DFT results

Compound; Symmetry; Functional; Remark; Energy of mixing from Ba3CaRu2O9 and Ba3CaFe2O9 in the P-3m1 structure [meV/atom]
Ba3CaFeRuO9; P3m1; DFT (PBEsol); doubtful: two programs disagree under PBEsol; -12.20